{"compound": "MgRuSb2", "space_group": "R3m", "method": "PET-OMat-S (machine-learned potential)", "remark": "doubtful: it relaxed to a cell whose proportions differ from the given one's by over 8%", "lowest zone-centre optic mode frequency (negative when imaginary) [cm-1]": 38.73}
{"compound": "Ag1 Cu5 Sn2", "space_group": "Pmm2, No. 25", "system": "-1.6% biaxial strain in the (001) plane", "method": "PBEsol", "DOS within ~0.2 eV of EF [states/eV per atom]": 0.273, "mean in-plane normal stress in the tension-positive convention [GPa]": -1.701}
{"compound": "W3HfS8", "space_group": "P-6m2", "method": "PBE+D3(BJ)", "cell length a [Å]": 3.234, "c lattice constant [Å]": 24.18, "mass per unit volume [g/cm³]": 7.476, "⟨dNN⟩ [Å]": 2.439, "shortest Hf–neighbor distance in the first coordination shell [Å]": 2.486, "maximum first-shell Hf–neighbour separation r_max [Å]": 2.486}
{"compound": "Ge1 Ti1 Zr1", "space_group": "Cmcm, No. 63", "system": "+1.2% biaxial strain in the (001) plane", "method": "PBEsol", "density of states at the Fermi level [states/eV per atom]": 1.210, "strain energy [meV/atom]": 3.972, "mean in-plane normal stress in the tension-positive convention [GPa]": 3.045}
{"compound": "Ag3 Al1", "space_group": "Pm-3m, No. 221", "method": "PBEsol", "DOS within ~0.2 eV of EF [states/eV per atom]": 0.303, "average electron speed at the Fermi level [10⁵ m/s]": 11.79}
{"compound": "Mg3 S1 Se1 Te1", "space_group": "P3m1, No. 156", "system": "+1% uniaxial strain along [11-20]", "method": "r2SCAN+rVV10", "reciprocal of the direction-averaged inverse hole effective mass [m_0]": 0.509}
{"compound": "VHfCN", "space_group": "P4/mmm", "method": "PBEsol", "elastic modulus C12 [GPa]": 192.2, "elastic modulus C13 [GPa]": 116.0, "elastic modulus C33 [GPa]": 717.4, "elastic modulus C44 [GPa]": 173.1, "Voigt-Reuss-Hill Poisson ratio ν_VRH": 0.224, "aggregate compressional wave velocity VP [km/s]": 7.236}
{"compound": "Mo1 S2 Se2 W1", "space_group": "R3m, No. 160", "system": "at 2 GPa", "method": "PBE+D3(BJ)", "remark": "without LO-TO splitting", "top zone-centre optical mode [cm-1]": 446}
{"compound": "In2 S1 Se1", "space_group": "P-6m2, No. 187", "method": "PBE+D3(BJ)", "elastic modulus C13 [GPa]": 12.83, "elastic modulus C33 [GPa]": 37.52, "elastic modulus C44 [GPa]": 9.15, "Voigt-Reuss-Hill Poisson ratio ν_VRH": 0.275}
{"compound": "C1 Hf2 N3 Nb3 Si1", "space_group": "Imm2, No. 44", "method": "PBE", "atomic volume [Å³/atom]": 12.7}
{"compound": "Al1 Ni1", "space_group": "Pm-3m, No. 221", "system": "on the lattice of PdAl", "method": "PW91", "magnetic moment [μ_B/atom]": 0.00}
{"compound": "Sr2HfRuO6", "space_group": "I4/m", "method": "LDA", "DOS within ~0.4 eV of EF [states/eV per atom]": 0.349, "spin polarisation in the vicinity of the Fermi level [%]": -41.52}